Calculated properties

* reaction Ru(CH2CHCH2)2(cod)* → Ru(CH2CHCH2)(CH2CCH2)(cod)* + H* on Ru(0001) precovered with 10.1 H per nm², 1.59 nm² cell, cod: 1,5-cyclooctadiene: harmonic transition-state theory on rev-vdW-DF2 (remark: this method missed its lab check on clean surfaces' barriers; the search may have missed a lower arrangement of the layer; may be too fast, as any rise to the separated fragments isn't counted) log10 of the forward rate constant in s⁻¹ (200 °C) 5.8, log10 of the forward rate constant in s⁻¹ (300 °C) 7.0, log10 of the forward rate constant in s⁻¹ (400 °C) 7.9